DFT-r2SCAN gives CaYSi2 in Pmmn an atomic volume of 22.6 Å³/atom.
DFT-PBEsol predicts that Sr2ScSbO6 in C2/m has an atomic volume of 12.9 Å³/atom.
DFT-r2SCAN gives K2Ba2Ta3O10 in I4/mmm an atomic volume of 14.1 Å³/atom.
r2SCAN+rVV10 predicts that Mg(IO3)2 in P21 has an atomic volume of 14.3 Å³/atom.